Relaxed structures from a DFT study of Si on C's site near the interface of nitrided SiO2 on the polar faces of 4H-SiC

They can include metastable forms and reference structures, such as a clean host or a free molecule. Learned potentials proposed many of the starting structures, and made any amorphous part.

A periodic cell (C165H6N26O124Si245, charge +2), relaxed in HSE06:
566
Lattice="10.6704 11.089 0 -11.524 11.089 0 -0.4669 -0.38 26.8402" pbc="T T T"
C -3.53 11.799 0.554
C 7.561 11.802 0.552
C 3.293 7.307 0.695
C 0.208 7.959 0.68
C -9.489 13.164 0.72
C 1.605 13.162 0.728
C 2.863 18.392 0.707
C -0.22 19.047 0.697
C -0.967 2.952 0.806
C -4.758 6.526 0.76
C -1.391 14.039 0.815
C -5.18 17.622 0.758
C 1.221 5.079 0.866
N -2.72 8.797 0.905
N 8.382 8.803 0.917
N -5.685 9.576 0.884
N 5.411 9.581 0.891
N -0.549 10.982 0.915
N 10.549 10.984 0.924
N -6.51 12.478 0.938
N 4.58 12.479 0.946
C 0.79 16.161 0.887
N -1.848 5.836 1.025
N -8.644 10.263 0.969
N 2.454 10.263 0.961
N -4.422 14.71 0.991
N 6.668 14.708 0.991
N -7.321 15.393 0.982
N 3.766 15.386 0.999
N -2.271 16.926 1.034
Si -6.067 7.864 1.294
Si 5.032 7.869 1.292
Si 1.995 8.565 1.335
Si -1.047 9.3 1.302
Si -3.986 10.019 1.264
Si 7.105 10.024 1.269
Si -1.789 12.234 1.319
Si 9.296 12.238 1.305
Si 1.566 19.652 1.344
Si -1.474 20.39 1.308
Si 0.768 3.355 1.412
Si -2.324 4.15 1.437
Si 2.952 5.536 1.426
Si -3.05 7.089 1.412
Si -6.946 10.768 1.363
Si 4.14 10.772 1.378
Si -9.942 11.429 1.358
Si 1.153 11.426 1.37
Si -4.831 13.003 1.356
Si 6.253 13.003 1.361
Si -7.754 13.699 1.352
Si 3.331 13.689 1.377
Si 0.341 14.431 1.438
Si -2.741 15.236 1.445
Si -5.672 15.884 1.441
Si 5.415 15.879 1.449
Si 2.52 16.617 1.443
Si -3.472 18.178 1.417
Si -0.159 6.267 1.467
Si -0.584 17.349 1.485
C -6.103 7.785 3.212
C 4.997 7.787 3.208
C 1.995 8.51 3.234
C -0.968 9.251 3.215
C -3.963 10.039 3.195
C 7.13 10.043 3.201
C -1.836 12.234 3.224
C 9.244 12.236 3.211
C -4.805 12.957 3.249
C -1.395 20.345 3.236
C 0.748 3.365 3.282
C -2.269 4.101 3.306
C 2.887 5.582 3.297
C -0.119 6.307 3.32
C -3.119 7.069 3.287
C -6.94 10.74 3.252
C 4.143 10.745 3.264
C -9.94 11.494 3.275
C 1.153 11.479 3.26
C 6.28 12.957 3.254
C -7.798 13.709 3.25
C 3.285 13.691 3.272
C 0.321 14.434 3.306
C -2.687 15.189 3.313
C -5.66 15.936 3.308
C 5.427 15.929 3.315
C 2.455 16.667 3.312
C -0.544 17.391 3.338
C -3.54 18.162 3.293
C 1.569 19.602 3.255
Si 0.272 1.65 3.833
Si -2.253 10.498 3.848
Si -8.194 11.988 3.843
Si 2.459 3.852 3.895
Si -0.558 4.588 3.91
Si -3.544 5.343 3.925
Si 4.589 6.079 3.905
Si 1.591 6.804 3.905
Si -1.41 7.556 3.904
Si -4.396 8.31 3.866
Si 6.7 8.311 3.868
Si -7.379 9.017 3.872
Si 3.71 9.018 3.868
Si 0.724 9.751 3.875
Si 8.832 10.501 3.853
Si -5.232 11.241 3.881
Si 5.847 11.241 3.887
Si 2.859 11.969 3.899
Si -0.124 12.704 3.891
Si -3.108 13.453 3.894
Si 7.969 13.459 3.89
Si -6.078 14.199 3.889
Si 4.995 14.19 3.904
Si 2.026 14.928 3.921
Si -0.972 15.66 3.933
Si -3.958 16.432 3.925
Si 4.156 17.163 3.915
Si 1.165 17.884 3.925
Si -1.832 18.637 3.919
Si 0.297 20.84 3.859
C 0.258 1.669 5.731
C -8.172 12.001 5.745
C 2.45 3.851 5.788
C -0.562 4.598 5.791
C -3.546 5.336 5.806
C 4.585 6.073 5.794
C 1.586 6.803 5.797
C -1.414 7.554 5.79
C -4.402 8.292 5.776
C 6.696 8.291 5.778
C -7.381 9.015 5.785
C 3.711 9.011 5.777
C 0.728 9.745 5.774
C -2.255 10.49 5.754
C 8.832 10.491 5.765
C -5.236 11.235 5.785
C 5.845 11.234 5.789
C 2.862 11.969 5.793
C -0.125 12.705 5.783
C -3.105 13.449 5.788
C 7.973 13.452 5.786
C -6.069 14.203 5.779
C 4.998 14.192 5.793
C 2.018 14.932 5.804
C -0.971 15.67 5.813
C -3.956 16.427 5.805
C 4.151 17.161 5.803
C 1.162 17.896 5.816
C -1.829 18.643 5.807
C 0.306 20.854 5.83
Si -9.918 11.571 6.071
Si 0.724 3.387 6.365
Si -2.275 4.097 6.399
Si 2.88 5.586 6.401
Si -0.135 6.33 6.396
Si -3.119 7.059 6.416
Si -6.094 7.785 6.425
Si 4.995 7.794 6.417
Si 2.008 8.525 6.418
Si -0.976 9.27 6.407
Si -3.953 10.003 6.405
Si 7.117 10.005 6.413
Si -6.929 10.725 6.414
Si 4.136 10.735 6.414
Si 1.154 11.466 6.398
Si -1.829 12.206 6.393
Si 9.232 12.208 6.391
Si -4.804 12.957 6.413
Si 6.264 12.957 6.416
Si -7.765 13.733 6.371
Si 3.295 13.694 6.413
Si 0.309 14.43 6.413
Si -2.685 15.181 6.408
Si -5.657 15.932 6.412
Si 5.421 15.918 6.423
Si 2.451 16.653 6.421
Si -0.553 17.401 6.423
Si -3.545 18.147 6.422
Si 1.606 19.602 6.448
Si -1.429 20.36 6.434
C 0.696 3.408 8.258
C -2.282 4.095 8.274
C -5.255 4.82 8.312
C 2.879 5.571 8.286
C -0.148 6.339 8.274
C -3.115 7.047 8.31
C -6.096 7.769 8.319
C 4.99 7.776 8.31
C 2.006 8.515 8.318
C -0.97 9.268 8.302
C -3.933 9.988 8.299
C 7.11 9.99 8.31
C -6.871 10.703 8.318
C 4.131 10.724 8.312
Si -9.949 11.401 8.344
C 1.155 11.454 8.279
C -1.83 12.196 8.273
C 9.169 12.211 8.275
C -4.808 12.952 8.305
C 6.239 12.96 8.306
C -7.722 13.742 8.263
C 3.294 13.686 8.291
C 0.306 14.425 8.294
C -2.693 15.178 8.281
C -5.653 15.923 8.303
C 2.456 16.621 8.299
C -0.56 17.397 8.3
C -3.556 18.117 8.315
C 1.603 19.527 8.345
C -1.46 20.296 8.327
Si 2.119 2.441 8.878
Si -1.046 2.839 8.864
Si -3.983 3.592 8.934
Si 1.15 5.169 8.876
Si -1.837 5.81 8.927
Si -4.818 6.537 8.947
Si 0.292 8.041 8.947
Si -2.664 8.768 8.939
Si -0.541 10.987 8.934
Si -3.523 11.714 8.934
Si 7.486 11.728 8.939
Si -6.496 12.442 8.946
Si 4.545 12.452 8.942
Si 1.601 13.165 8.889
Si -1.429 13.925 8.867
Si -4.382 14.681 8.936
Si -7.335 15.472 8.941
Si 0.737 16.175 8.898
Si -2.258 16.887 8.941
Si -5.253 17.638 8.947
Si -7.786 7.217 8.974
Si 3.288 7.293 8.954
Si 8.365 8.733 8.956
Si -5.609 9.473 8.952
Si 5.404 9.492 8.951
Si 2.424 10.238 8.955
Si 3.717 15.396 8.953
Si -0.138 19.095 8.985
Si -8.442 10.038 9.086
Si 10.262 10.916 9.056
C -1.042 2.815 10.709
C 1.156 5.096 10.729
C -9.504 13.106 10.687
C 1.615 13.147 10.748
C -1.441 13.916 10.714
C -3.97 3.587 10.827
C -1.828 5.79 10.826
C -4.819 6.531 10.841
C -2.676 8.769 10.831
C 5.402 9.47 10.849
C -0.536 10.984 10.838
C -3.532 11.711 10.829
C 7.538 11.711 10.835
C -6.526 12.429 10.834
C 4.555 12.444 10.835
C -4.387 14.675 10.829
C -7.383 15.399 10.842
C 0.738 16.188 10.758
C -2.256 16.88 10.841
C -5.258 17.618 10.84
C -3.13 19.847 10.847
C -0.174 -0.132 10.919
C -7.81 7.243 10.877
C 3.274 7.255 10.857
C 0.279 8.01 10.852
C -5.668 9.465 10.853
C -8.635 10.171 10.95
C 2.418 10.219 10.864
C 3.719 15.402 10.861
C -0.15 19.098 10.888
Si 0.675 3.338 11.106
Si 0.303 14.412 11.148
Si -2.254 4.06 11.432
Si -3.107 7.04 11.435
Si -1.811 12.224 11.439
Si -4.811 12.949 11.444
Si 6.254 12.955 11.448
Si -2.657 15.141 11.443
Si -1.433 1.135 11.476
Si -5.238 4.811 11.484
Si 2.84 5.529 11.486
Si -0.13 6.276 11.481
Si -6.104 7.732 11.507
Si 4.979 7.738 11.497
Si -9.108 8.442 11.537
Si 1.982 8.487 11.486
Si -0.977 9.275 11.477
Si -3.964 9.988 11.462
Si 7.101 9.985 11.466
Si -6.923 10.699 11.507
Si 4.131 10.716 11.466
Si -9.956 11.417 11.51
Si 1.16 11.475 11.506
Si -7.787 13.663 11.454
Si 3.27 13.677 11.468
Si -5.655 15.896 11.483
Si 2.417 16.605 11.507
Si -0.551 17.346 11.507
Si -3.544 18.115 11.45
Si -1.437 20.326 11.526
C 0.771 3.272 12.827
C 0.305 14.404 12.87
C -2.19 4.033 13.342
C -3.095 7.046 13.295
C -3.982 9.996 13.344
C 7.101 9.997 13.347
C -1.795 12.246 13.334
C -4.837 12.957 13.309
C 6.251 12.964 13.313
C -7.835 13.673 13.349
C -3.532 18.13 13.31
C -1.382 1.162 13.355
C -5.189 4.818 13.394
C 2.823 5.482 13.414
C -0.122 6.231 13.423
C -6.125 7.705 13.423
C 4.963 7.705 13.412
C -9.131 8.45 13.404
C 1.966 8.468 13.365
C -0.983 9.299 13.382
C -6.945 10.691 13.378
C 4.132 10.699 13.352
C 3.257 13.688 13.372
C -2.622 15.123 13.356
C -5.621 15.903 13.39
C 2.397 16.571 13.439
C -1.424 20.376 13.416
C -9.931 11.476 13.48
C 1.163 11.492 13.489
C -0.559 17.321 13.457
Si 0.357 1.809 13.876
Si -2.703 2.351 13.937
Si 2.224 3.716 13.86
Si -0.369 4.367 13.855
Si -3.43 5.321 13.92
Si 3.679 8.969 13.927
Si -2.29 10.542 13.95
Si -0.069 12.913 13.893
Si -3.113 13.432 13.927
Si 1.781 14.806 13.891
Si -0.802 15.451 13.904
Si -3.859 16.402 13.931
Si -1.419 7.57 13.954
Si -4.392 8.25 13.974
Si 6.691 8.248 13.976
Si -7.41 8.957 13.952
Si 8.789 10.537 13.965
Si -5.256 11.237 13.962
Si 5.819 11.241 13.954
Si -8.184 11.953 14.005
Si 2.904 11.965 14.008
Si -6.094 14.2 13.988
Si 4.987 14.206 13.998
Si -1.854 18.645 13.982
Si -6.544 5.944 14.064
Si 4.55 5.946 14.052
Si 1.568 6.719 14.079
Si -10.385 9.708 14.087
Si 0.719 9.729 14.068
Si 1.137 17.792 14.112
C 0.739 3.284 15.13
C 0.304 14.367 15.185
O -3.124 5.437 15.525
H -4.374 8.245 15.453
H 6.7 8.245 15.455
O 3.483 8.926 15.545
O -3.562 16.522 15.54
O -2.72 2.191 15.571
O -7.615 8.922 15.569
O -2.547 10.733 15.579
O 8.534 10.738 15.589
O 3.207 12.05 15.627
O -7.886 12.055 15.622
O -3.134 13.271 15.562
O 4.541 5.659 15.686
N -1.586 7.762 15.661
N -5.219 11.499 15.695
N 5.863 11.499 15.69
N -6.161 14.185 15.741
O 4.125 16.755 15.698
N -2.025 18.844 15.686
N 0.738 9.41 15.806
N 4.939 14.187 15.753
N 0.304 20.496 15.824
N 1.635 6.779 15.851
N 1.203 17.863 15.882
H 0.701 3.274 16.217
Si -3.597 11.839 16.2
Si 7.48 11.845 16.202
Si -8.972 8.418 16.307
Si 2.13 8.422 16.286
Si -6.469 12.549 16.294
Si 4.618 12.551 16.297
H 0.288 14.335 16.272
Si -2.096 6.303 16.426
Si -2.536 17.386 16.448
O -0.722 5.426 16.674
Si -0.615 8.763 16.694
Si -6.517 15.577 16.735
Si 4.587 15.578 16.743
O -1.163 16.515 16.709
Si -1.052 19.845 16.713
Si 0.617 6.242 17.174
Si 0.181 17.327 17.2
O -4.966 5.171 17.706
O -2.861 6.749 17.743
O 0.031 7.666 17.709
O -5.408 16.259 17.707
O -0.4 18.756 17.732
O -8.524 8.431 17.83
O 2.584 8.412 17.809
O -1.305 9.686 17.822
O -3.605 11.955 17.774
O 7.474 11.961 17.775
O -7.608 15.008 17.83
O 3.497 15.016 17.842
O -3.307 17.839 17.758
O -1.752 20.77 17.834
O -6.623 12.604 17.904
O 4.467 12.603 17.909
Si -4.21 6.34 18.523
Si -4.654 17.424 18.536
O 1.158 5.645 18.602
O 0.728 16.734 18.624
O -5.118 7.67 18.69
O 5.958 7.661 18.705
O 0.292 0.638 18.818
O -0.161 11.746 18.834
Si -7.531 13.669 18.756
Si 3.561 13.671 18.759
O -9.009 13.065 18.959
O 2.079 13.071 18.951
Si -1.083 10.463 19.219
Si -1.508 21.558 19.221
Si 2.46 8.851 19.345
O -5.078 10.333 19.306
O 6.032 10.327 19.313
Si -3.903 11.455 19.274
Si 7.192 11.464 19.277
Si -8.629 8.847 19.372
O -9.015 10.415 19.406
O 2.055 10.413 19.35
Si -9.8 11.821 19.575
Si 1.287 11.825 19.561
Si -5.557 8.83 19.734
Si 5.529 8.832 19.741
O -2.533 10.799 19.77
O 8.577 10.842 19.776
O -3.649 5.801 19.928
O -4.086 16.884 19.939
Si 0.684 6.367 20.021
O -7.145 8.751 19.982
O 3.938 8.779 19.974
Si 0.252 17.459 20.04
O -0.95 6.195 20.119
O 1.425 7.83 20.073
O -4.101 12.797 20.142
O 6.979 12.806 20.143
O -1.383 17.292 20.126
O 1 18.919 20.095
O -6.905 13.878 20.219
O 4.18 13.875 20.226
O -0.375 9.818 20.564
O -0.806 20.91 20.569
Si -2.287 5.501 20.75
Si -2.718 16.59 20.755
O -2.174 3.875 20.856
O -2.596 14.964 20.853
O -4.87 8.462 21.139
O 6.2 8.458 21.152
O -10.118 11.967 21.168
O 1.002 11.951 21.163
Si -3.186 2.699 21.337
Si -3.604 13.785 21.335
O 1.199 5.664 21.392
O 0.76 16.751 21.409
Si -6.396 13.701 21.74
Si 4.695 13.701 21.744
Si -10.892 10.69 21.833
Si 0.213 10.685 21.828
O -4.976 14.466 21.885
O 6.114 14.47 21.888
O -2.526 6.11 22.219
O -3.484 10.423 22.165
O 7.611 10.412 22.158
O -6.09 12.165 22.169
O 5.008 12.166 22.172
O -2.949 17.195 22.226
O -2.462 1.832 22.5
Si -4.48 9.209 22.499
Si 6.609 9.205 22.505
O -2.88 12.926 22.505
O -0.573 0.059 22.78
O -9.835 9.933 22.803
O 1.258 9.924 22.806
O -0.992 11.155 22.769
O -7.529 14.217 22.753
O 3.565 14.216 22.761
Si 1.299 5.784 22.994
Si -2.547 11.422 23.003
Si 8.54 11.417 23
Si 0.869 16.87 23.009
O -5.766 9.814 23.258
O 5.334 9.82 23.274
O -3.749 8.155 23.433
O 7.346 8.15 23.434
O 1.843 4.375 23.535
Si -3.363 6.604 23.485
O 2.345 6.922 23.453
Si -6.233 11.325 23.543
Si 4.857 11.33 23.547
O 1.412 15.461 23.547
Si -3.787 17.69 23.491
O 1.92 18.007 23.465
O -4.699 5.711 23.684
O -0.087 6.12 23.744
O -5.119 16.792 23.686
O -0.512 17.214 23.764
O -7.789 11.304 23.893
O 3.3 11.306 23.885
Si 3.194 3.672 24.031
Si 2.765 14.758 24.04
Si -9.06 10.366 24.161
Si 2.032 10.365 24.163
O -2.891 11.11 24.572
O 8.187 11.108 24.568
O -6.514 7.325 24.71
O 4.586 7.324 24.69
O 4.202 4.689 24.782
Si -5.804 5.872 24.837
Si 5.296 5.872 24.833
O -2.454 6.54 24.802
Si -8.109 7.531 24.802
Si 2.991 7.532 24.79
O -5.373 11.955 24.787
O 5.709 11.967 24.793
O 3.771 15.781 24.787
O -2.881 17.633 24.81
O -8.547 9.06 24.938
O 2.555 9.06 24.935
Si -0.968 6.059 25.095
O -10.008 11.235 25.136
O 1.087 11.235 25.137
O -8.871 13.64 25.07
O 2.229 13.637 25.079
Si -1.398 17.148 25.111
O -0.047 2.177 25.224
O -0.47 13.27 25.229
O -2.821 2.372 25.361
O -3.244 13.46 25.367
O -1.116 4.483 25.484
Si -3.912 11.959 25.512
Si 7.173 11.963 25.509
O -1.544 15.572 25.497
Si 1.432 1.669 25.675
Si 1.006 12.756 25.686
Si -1.361 2.924 25.824
Si -1.783 14.01 25.835
O 2.546 6.723 26.136
O -0.295 7.15 26.132
O 2.105 17.818 26.15
O -4.985 5.877 26.225
O -5.411 16.975 26.222
O -0.728 18.241 26.15
H 0.795 4.714 26.618
H 0.361 15.788 26.638
